{"compound": "BaLaAlS4 (barium lanthanum aluminum sulfide)", "space_group": "P21/m", "method": "r²SCAN+rVV10", "calculated smallest direct band-gap energy Eg,dir [eV]": 2.33}